First-principles data

## (001)-oriented orthorhombic Mn₆As₂Te₃ surface (Cmme)
r2SCAN+rVV10 results
ionization energy: 5.03 eV

## (010)-oriented triclinic ordered Ga₁.₅Al₀.₅O₃ surface (P1̄)
r²SCAN results
ionization energy: 7.20 eV

## (010)-oriented monoclinic Cs₄CNI₃ surface (Cm)
r²SCAN results
ionization energy: 5.35 eV

## MnSc2S4 (Imma), (110) surface
r²SCAN results
ionization energy: 5.26 eV

## LiZn2InTe4 (I-42m), (102) surface
r²SCAN results
ionization energy: 5.51 eV

## (101)-oriented monoclinic AlMn₃NaO₈ surface (P2₁)
r²SCAN results
ionization energy: 5.80 eV

## (103)-oriented tetragonal Au₂BaS₂ surface (I4₁/amd)
r²SCAN results
ionization energy: 4.84 eV

## (100)-oriented orthorhombic BiCdLi surface (Pnma)
r2SCAN+D4 results
ionization energy: 3.84 eV

## (100)-oriented orthorhombic BiHgCs surface (Cmcm)
r²SCAN results
ionization energy: 2.92 eV

## (112)-oriented orthorhombic Li₄AsN₃ surface (Ibca)
r²SCAN results
ionization energy: 3.46 eV

## (100)-oriented tetragonal FePO₄ surface (I4₁/amd)
r2SCAN+U results
ionization energy: 8.14 eV

## La2MgGeO6 (Cc), (010) surface
r²SCAN results
ionization energy: 6.17 eV

## (011)-oriented orthorhombic AlScO₃ surface (Cmcm)
r²SCAN results
ionization energy: 7.68 eV

## (0001)-oriented trigonal Li₂PdO₆H₆ surface (P3̄)
r2SCAN+rVV10 results
ionization energy: 5.29 eV

## (100)-oriented tetragonal SnHgTl₂Te₄ surface (I4̄2m)
r2SCAN+rVV10 results
ionization energy: 5.37 eV

## (001)-oriented monoclinic Ti₂GaSbO₈ surface (P2/m)
r²SCAN results
ionization energy: 8.03 eV

## Be4VO5 (P3m1), (11-20) surface
r2SCAN+U results
ionization energy: 3.01 eV

## (100)-oriented orthorhombic FeMn₂O₃ surface (Ibam)
r²SCAN results
ionization energy: 3.56 eV

## (011̄8)-oriented rhombohedral BeCO₃ surface (R3̄c)
r²SCAN results
ionization energy: 6.50 eV

## (100)-oriented monoclinic NbFeBa₄O₈ surface (P2₁/c)
r2SCAN+U results
ionization energy: 2.90 eV

## Ga2TeSe2 (Cc), (010) surface
r2SCAN+rVV10 results
ionization energy: 4.99 eV

## (0001)-oriented 1T-NiLi₂O₂ surface
r2SCAN+U results
ionization energy: 3.29 eV

## (001)-oriented tetragonal WAlBaNaO₆ surface (P4/nmm)
r²SCAN results
ionization energy: 5.36 eV

## (011̄1)-oriented α-B₂O₃ surface
r²SCAN results
ionization energy: 8.48 eV

## (111̄)-oriented monoclinic WMgNa₄O₆ surface (C2/m)
r2SCAN+rVV10 results
ionization energy: 4.76 eV

## Mg2(BO3)(OH) (Pnma), (031) surface
r2SCAN+rVV10 results
ionization energy: 6.13 eV

## SbTeBr (Pnma), (101) surface
r2SCAN+rVV10 results
ionization energy: 5.71 eV

## β-SrBr2 (Fm-3m), (111) surface
r²SCAN results
ionization energy: 7.07 eV

## (101)-oriented monoclinic MoMg₃N₄ surface (C2)
r²SCAN results
ionization energy: 3.53 eV

## (101)-oriented orthorhombic Mo₄Al₆La₁₀Sr₂Ba₃O₃₅ surface (Immm)
r²SCAN results
ionization energy: 3.73 eV

## (100)-oriented orthorhombic Cu₂SiS₃ surface (Cmc2₁)
r²SCAN results
ionization energy: 5.27 eV

## HgTeO2F2 (Cmcm), (100) surface
r²SCAN results
ionization energy: 7.82 eV